Calculated properties

AgVTeO6 (P-31c) by r2SCAN+U => bulk modulus K 86 GPa
GaCoMn2 (Imm2) by r2SCAN meta-GGA => bulk modulus K 115 GPa